Calculated properties

compound & system & functional & remark & result \\
\hline
amorphous Al2O3 with 7.2 OH per nm² & reaction MoO2Br2 → MoO2Br* + Br*, 1.11 nm² cell, gas at 10 Pa & transition-state theory on r2SCAN+rVV10 & this method missed its lab check on sticking probabilities; includes a surface proton's move; one patch of a glass that a learned potential made; other bonds change too; the product can fall back, so it assumes a further step that takes 1 s; the slab has a lower form; with estimated vibrations & log₁₀ of the net reaction rate per surface site (s⁻¹) at 150 °C, side reactions ignored -0.9; log₁₀ of the net reaction rate per surface site (s⁻¹) at 250 °C, side reactions ignored -0.2; log₁₀ of the net reaction rate per surface site (s⁻¹) at 350 °C, side reactions ignored -1.4; log₁₀ of the net reaction rate per surface site (s⁻¹) at 450 °C, side reactions ignored -3.2 \\
methylated amorphous SiO2 (a model of SiOCH), with 2.8 Si-CH3 and 1.4 OH per nm² & reaction OH* + HexSH → C6H13S* + H2O (HexSH = hexanethiol), 1.45 nm² cell, gas at 10 Pa & transition-state theory on r2SCAN+rVV10 & this method missed its lab check on sticking probabilities; one patch of a glass that a learned potential made; the slab may have a lower form & log₁₀ of the net reaction rate per surface site (s⁻¹) at 150 °C, side reactions ignored -12.1; log₁₀ of the net reaction rate per surface site (s⁻¹) at 250 °C, side reactions ignored -10.1; log₁₀ of the net reaction rate per surface site (s⁻¹) at 350 °C, side reactions ignored -8.7; log₁₀ of the net reaction rate per surface site (s⁻¹) at 450 °C, side reactions ignored -7.7 \\
bare W(110) & reaction Hf(NMe2)4 → C8H23HfN4* + H* (by C-H scission; Hf(NMe2)4 = tetrakis(dimethylamido)hafnium) at a full inhibitor layer of butylphosphonic acid (bound by BuPO3H2 → PC4H10O3* + ½ H2; 5.4 per nm²), 1.48 nm² cell, gas at 10 Pa & transition-state theory on optB88-vdW//r2SCAN+rVV10 & not checked against measurements; a structure isn't fully relaxed; from a constrained structure, not a true saddle; the final products' energy is unknown; with estimated vibrations & log₁₀ of the net reaction rate per surface site (s⁻¹) at 150 °C, side reactions ignored -101.0; log₁₀ of the net reaction rate per surface site (s⁻¹) at 250 °C, side reactions ignored -83.0; log₁₀ of the net reaction rate per surface site (s⁻¹) at 350 °C, side reactions ignored -70.7 \\
a-Si$_{3}$N$_{4}$ with 4.3 NH$_{2}$/nm² and 4.3 NH/nm² & reaction Mo(CO)6 → Mo(CO)5* + CO at a full inhibitor layer of 1,2,4-triazole (bound by triazole + NH2* → C2H2N3* + NH3; 3.4 per nm²), less one molecule per cell,, 10 Pa gas pressure, 1.16 nm² cell & transition-state theory on optB88-vdW//r2SCAN+rVV10 & not checked against measurements; its edge-sharing tetrahedra may be unusually reactive; one patch of a glass that a learned potential made; the slab has a lower form; with estimated vibrations & log₁₀ of the net reaction rate per surface site (s⁻¹) at 150 °C, side reactions ignored -9.4; log₁₀ of the net reaction rate per surface site (s⁻¹) at 250 °C, side reactions ignored -7.6; log₁₀ of the net reaction rate per surface site (s⁻¹) at 350 °C, side reactions ignored -6.4 \\